r2SCAN meta-GGA gives CuAlGe [F-43m] a cell parameter a of 5.747 Å. r2SCAN meta-GGA gives a substitutional selenium impurity at the tellurium site (Se(Te)) (site 1 of 2) in Sn5Te6 [C2/m] (1 of 18 replaced) a cell parameter a of 7.605 Å, a unit-cell parameter b of 13.22 Å, a unit cell dimension c of 7.658 Å, a mean dopant–neighbour distance over the 5 closest atoms of 3.006 Å and a relative change in volume per atom of -0.676 %.